First-principles data

When the Al(CH3)3* → Al(CH3)2* + CH3* step on acac-precovered Rh(211) (1.7 acac nm⁻²) (1.78 nm² cell, acac: acetylacetonate) is calculated with harmonic transition-state theory on r2SCAN+rVV10//rev-vdW-DF2 (remark: the same calculation in rev-vdW-DF2 missed its lab check on clean surfaces' barriers; an adsorbed state may be short-lived; it may split as it lands; only an estimate, as no saddle converged; the slab's lower magnetic state isn't used; may be too fast, as any rise to the separated fragments isn't counted), the log10(k1/s⁻¹), forward step, T = 200 °C is 10.2, the log10(k1/s⁻¹), forward step, T = 300 °C is 10.7 and the log10(k1/s⁻¹), forward step, T = 400 °C is 11.1.

When the reaction RuCl2(CO)3* + Al* → RuCl(CO)3* + AlCl* on Ru(0001) precovered with 13.2 Al per nm² (1.59 nm² cell) is calculated with harmonic transition-state theory on optB88-vdW//rev-vdW-DF2 (remark: the same calculation in rev-vdW-DF2 missed its lab check on clean surfaces' barriers; an adsorbed state may be short-lived; it may split as it lands; the surface itself rearranges; the search may have missed a lower arrangement of the layer; only an estimate, as no saddle converged; may be too fast, as any rise to the separated fragments isn't counted), the common logarithm of the rate constant of the forward reaction in s⁻¹ per site, at 200 °C and unit coverages is 10.8, the common logarithm of the rate constant of the forward reaction in s⁻¹ per site, at 300 °C and unit coverages is 11.3 and the common logarithm of the rate constant of the forward reaction in s⁻¹ per site, at 400 °C and unit coverages is 11.6.

When the reaction Mo(cyclo[C(CHCH3)CHCHCHCHCH])* → Mo* + cyclo[C(CHCH3)CHCHCHCHCH]* on Mo(110) is calculated with harmonic transition-state theory on RPBE//rev-vdW-DF2 (remark: an adsorbate's ring lies on the surface, and has nearly left its metal; close to its periodic image, so may depend on the cell's size), the log10(k1/s⁻¹), forward step, T = 200 °C is 8.0, the log10(k1/s⁻¹), forward step, T = 300 °C is 8.9 and the log10(k1/s⁻¹), forward step, T = 400 °C is 9.6.

We ran harmonic transition-state theory on RPBE//rev-vdW-DF2 on the reaction CH3OH* → CH3O* + H* on Ir(111) precovered with 1.9 acac per nm² (1.61 nm² cell, acac: acetylacetonate) (remark: the barrier may be too high, as the path starts above the reactants' lowest state; the reactant is unbound in this method, so this means little) and found that its log10(k1/s⁻¹), forward step, T = 200 °C is 8.7, its log10(k1/s⁻¹), forward step, T = 300 °C is 9.5 and its log10(k1/s⁻¹), forward step, T = 400 °C is 10.1.

When HCN_ads → CH_ads + N_ads on aluminum-terminated Ni2Al3(10-11) is calculated with harmonic transition-state theory on rev-vdW-DF2 (remark: this method missed its lab check on barriers), the log10(k1/s⁻¹), forward step, T = 200 °C is -1.0, the log10(k1/s⁻¹), forward step, T = 300 °C is 1.5, the log10(k1/s⁻¹), forward step, T = 400 °C is 3.3, the log₁₀(k_−1/s⁻¹), reverse step, per site with θ = 1 for each reacting adsorbate, T = 300 °C is -15.8 and the log10 of the fraction of gas-phase collisions with the surface that lead to reaction at 300 °C is 0.0.

When the reaction SiH4* + F* → SiH3* + HF* on Si-terminated ZrSi2(021) (axes c < a < b) is calculated with harmonic transition-state theory on rev-vdW-DF2 (remark: this method missed its lab check on barriers; only an estimate, as no saddle converged), the common logarithm of the rate constant of the forward reaction in s⁻¹ per site, at 200 °C and unit coverages is 2.8, the common logarithm of the rate constant of the forward reaction in s⁻¹ per site, at 300 °C and unit coverages is 4.5, the common logarithm of the rate constant of the forward reaction in s⁻¹ per site, at 400 °C and unit coverages is 5.6 and the log₁₀(k_−1/s⁻¹), reverse step, per site with θ = 1 for each reacting adsorbate, T = 300 °C is 7.2.

We ran harmonic transition-state theory on r2SCAN+rVV10//rev-vdW-DF2 on SiI2N(CH3)2* dissociation to SiIN(CH3)2* and I* on Mo/Si-terminated t-MoSi2(110) (remark: the same calculation in rev-vdW-DF2 missed its lab check on barriers; an adsorbate has partly split; no saddle was found on the path) and found that its log10(k1/s⁻¹), forward step, T = 200 °C is 12.6, its log10(k1/s⁻¹), forward step, T = 300 °C is 12.5, its log10(k1/s⁻¹), forward step, T = 400 °C is 12.4 and its log₁₀(k_−1/s⁻¹), reverse step, per site with θ = 1 for each reacting adsorbate, T = 300 °C is 13.1.

We ran harmonic transition-state theory on RPBE//rev-vdW-DF2 on the Ta(CH3)3Cl2* → Ta(CH3)3Cl* + Cl* step on Al3Ta(110) with Al termination and 7.2 Cl per nm² preadsorbed (surface cell area 1.4 nm²) (remark: the surface itself rearranges; the layer rearranges into a lower form than its reference; the layer has a lower arrangement that the search missed; the barrier may be far too high, as the path may not begin at the reactant's lowest pose; counts from the reactant's rearranged layer; may include a further rebuilding of the surface; only an estimate, as no saddle converged; may be too fast, as any rise to the separated fragments isn't counted; the reactant is unbound in this method, so this means little) and found that its log10(k1/s⁻¹), forward step, T = 200 °C is -0.7, its log10(k1/s⁻¹), forward step, T = 300 °C is 1.9 and its log10(k1/s⁻¹), forward step, T = 400 °C is 3.7.